At the DFT (r2SCAN) level, a neutral Pt-on-Nb antisite in Nb3Mo3PtAl in R3 (32-atom cell) shows a near-Fermi-level density of states (DOS, window half-width ≈ 0.4 eV) of 0.897 states/eV per atom.

According to DFT (r2SCAN), a neutral C interstitial in ScAg3Al2 in P63/mmc (36-atom cell) has a near-Fermi-level density of states (DOS, window half-width ≈ 0.4 eV) of 0.356 states/eV per atom.

At the DFT (PBEsol) level, ScTa2Fe9 in C2/m shows a near-Fermi-level density of states (DOS, window half-width ≈ 0.4 eV) of 1.166 states/eV per atom, a near-EF spin polarization of -9.60 % and a maximum spin magnetic moment on a single atom of 1.755 μ_B.

At the DFT (PBEsol) level, silver replacing gold (AgAu) in AuAl intermetallic in No. 62 (with 6.25% silver) (remark: doubtful: the cells may differ in a second way, such as a distortion that only some of them made, so their differences needn't come from the stated change) shows a near-Fermi-level density of states (DOS, window half-width ≈ 0.4 eV) of 0.237 states/eV per atom.

According to DFT (PBEsol), TiCu₂Al intermetallic in No. 10 has a near-Fermi-level density of states (DOS, window half-width ≈ 0.4 eV) of 0.826 states/eV per atom.

At the HISS level, CoAl₅ intermetallic in No. 140 shows a near-Fermi-level density of states (DOS, window half-width ≈ 0.4 eV) of 0.225 states/eV per atom.

According to DFT (PBEsol), manganese replacing vanadium (Mn_V) in VW₂ intermetallic in No. 139 (sublattice concentration 1/9) has a near-Fermi-level density of states (DOS, window half-width ≈ 0.4 eV) of 0.473 states/eV per atom.

At the SG4 level, hafnium zinc nitride (Hf₃Zn₃N) in No. 227 shows a near-Fermi-level density of states (DOS, window half-width ≈ 0.4 eV) of 0.587 states/eV per atom.